Simulation summary

Formula & Case & Theory & Remark & Result \\
\hline
SiMe3(NEt2) adsorbed on bare Mo(110) & molecular adsorbate, areal density 0.89 nm⁻² & rev-vdW-DF2 & the same calculation in r2SCAN+rVV10 missed its lab check & adsorption energy (negative if bound) -0.96 eV \\
[AlMe2(OiPr)]2 adsorbed on hydroxylated α-Al2O3(0001), with 15.3 bridging OH per nm² & molecular adsorbate, areal density 0.73 nm⁻² & rev-vdW-DF2//r2SCAN+rVV10 & not checked against measurements & adsorption energy (negative if bound) -0.77 eV \\
SiCl4 adsorbed on Si(111), with one H on each top Si atom & coverage 0.87 per nm², intact & r2SCAN+rVV10 & not checked against measurements & adsorption energy (negative if bound) -0.26 eV \\
Ru(EtCp)2 adsorbed on amorphous SiO2 with 2.1 OSiMe3 and 2.1 OH per nm² & molecular adsorbate, areal density 0.69 nm⁻² & RPBE-D3//r2SCAN+rVV10 & not checked against measurements; one small patch, and a learned potential made the glass & adsorption energy (negative if bound) -0.77 eV \\
BuNH2 adsorbed on TiN(111), with a full layer of NH in the places of the next N & molecular adsorbate, areal density 1.08 nm⁻² & r2SCAN+rVV10 & not checked against measurements; an idealized termination & adsorption energy (negative if bound) -0.57 eV \\
CO/H(1 ML, fcc)/Ru(0001) & molecular adsorbate, areal density 0.99 nm⁻² & RPBE & not checked against measurements & adsorption energy (negative if bound) -0.50 eV \\
acetic acid adsorbed on bare monoclinic HfO2(001) & molecular adsorbate, areal density 0.95 nm⁻² & HSE06-D3//r2SCAN+rVV10 & the surface is metastable, as it has a lower form; at best metastable, as a reacted form is lower in r2SCAN+rVV10; a bond of the surface opens & adsorption energy (negative if bound) -2.91 eV \\
RhCl(CO)$_2$ adsorbed on the Rh(111) surface precovered with 6.0 × 10^14 NH/cm² & A = 1.01 nm² & optB88-vdW//rev-vdW-DF2 & the same calculation in rev-vdW-DF2 missed its lab check on clean surfaces; the layer rearranges into a higher form than its reference, and a lower one may exist & adsorption energy E$_{ads}$ (negative = bound) -3.15 eV; E$_{ads}$ − E$_{ads}$(clean surface), positive if weaker 0.38 eV \\
adsorbed SF$_6$ on an unsupported MoS$_2$ monolayer & molecular adsorbate, areal density 0.72 nm⁻² & RPBE-D3//r2SCAN+rVV10 & not checked against measurements & adsorption energy (negative if bound) -0.20 eV \\
H$_2$S/a-InGaZnO$_4$, clean amorphous surface & molecular adsorbate, areal density 0.86 nm⁻² & ωB97M-V//r2SCAN+rVV10 & not checked against measurements; one small patch, and a learned potential made the glass; at best metastable, as a reacted form is lower in r2SCAN+rVV10 & adsorption energy (negative if bound) -0.79 eV \\
acetic acid adsorbed on fluorinated rutile TiO2(110), with 5.2 terminal F and 5.2 bridging F per nm² & coverage 0.87 per nm², intact & ωB97M-V//r2SCAN+rVV10 & not checked against measurements; depends on the slab's thickness; the surface is metastable, as it has a lower form & adsorption energy (negative if bound) -0.53 eV \\